Computed values

1. TaSbO₄(110) [Pnna, No. 52], outermost layer O, subsurface O, O, Ta and O, from the bulk band edges: HSE06 ionization energy 7.52 eV
2. LaRhIrGe₂(001) [P4/nmm, No. 129], outermost layer Ge, subsurface 2 Rh and, on the other side, outermost layer La, subsurface Ir: r2SCAN average surface energy of the two slab faces 1.38 J m-2, mean tensile surface stress τ (in-plane average) 1.3 N/m
3. MgHgO₂ [R-3m, No. 166], H in an interstitial position (Hᵢ), Δμ from equilibrium with the host's decomposition products: r2SCAN with HSE06 band edges (remark: further charges may be stable) formation energy ΔE_f with the Fermi level at the center of the bandgap 0.89 eV
4. TiRhPtIn(101) [I-4m2, No. 119], outermost layer Ti, subsurface Rh and, on the other side, outermost layer Pt, subsurface In: r2SCAN average surface energy of the two slab faces 1.93 J m-2, mean tensile surface stress τ (in-plane average) 1.1 N/m
5. alpha-BaSn(PO₄)₂, O self-interstitial (Oᵢ), at the chemical potential limit most favorable to the defect: r2SCAN with HSE06 band edges formation energy ΔE_f with the Fermi level at the center of the bandgap 3.67 eV
6. Ag₃P₁₁(20-1) [Cm, No. 8], outermost layer P, subsurface Ag, from the bulk band edges: r2SCAN CBM depth below vacuum 4.05 eV
7. CuZn2AlTe4 [I-42m], Li on Zn's site, in the growth that favours it most: r2SCAN+rVV10 with HSE06 band edges formation energy ΔE_f with the Fermi level at the center of the bandgap -0.26 eV
8. monoclinic wolframite ScNbO₄, Sc antisite on the Nb site (ScNb): r2SCAN with HSE06 band edges (remark: further charges may be stable) no. of unpaired e⁻ (charge +3) 1, no. of unpaired e⁻ (charge +2) 0.00, no. of unpaired e⁻ (charge -1) 1, no. of unpaired e⁻ (charge -2) 0.00
9. Ca3WO6 [R-3], O vacancy, site 18f at 0.03 0.19 0.4: DD-RSH-CAM (remark: further charges may be stable) double donor level (+2/+1) above E_v 4.53 eV, double donor level (+2/+1) below E_c 1.91 eV, donor level (+1/0) above E_v 5.20 eV, donor level (+1/0) below E_c 1.25 eV
10. Ag₂GeO₃(100) [Cmc2₁, No. 36], outermost layer AgO, subsurface GeO: r2SCAN surface energy σ 0.35 J m-2
11. hexagonal La2O3 [P-3m1], C on O's site: PBE0 acceptor level (0/-1) above E_v 3.42 eV, double acceptor level (-1/-2) above E_v 4.04 eV
12. melilite-type Sr₂ZnSi₂O₇(101), outermost layer O (out of SiO₃), subsurface Sr, SiO₂ (out of SiO₃) and ZnO: r2SCAN filled surface-state level above E_v 0.33 eV, E_CBM − E_SS (lowest unoccupied surface state) 0.11 eV, average surface stress (f_xx + f_yy)/2 (positive in tension) 0.1 N/m
13. In₂S₃ [R-3c, No. 167]: r2SCAN calculated E_g^dir 1.24 eV [experimental value: In2S3 (β, I41/amd): smallest direct gap = 2.03 eV (300 K, optical)]
14. Mg2SiSe4 [Pnma], Al on Mg's site, site 4a at 0 0 0: r2SCAN with HSE06 band edges (remark: further charges may be stable) no. of unpaired e⁻ (charge +1) 0.00, no. of unpaired e⁻ (charge 0) 1
15. Y₂Si₄CN₆(010) [P2₁/c, No. 14], outermost layer Si, subsurface 2 N, from the bulk band edges: HSE06 ionization energy 4.66 eV
16. Ca₂V₂O₇(O₂) [C2/c, No. 15], (001) slab, outermost layer O, subsurface O, from the bulk band edges: r2SCAN ionization energy 7.65 eV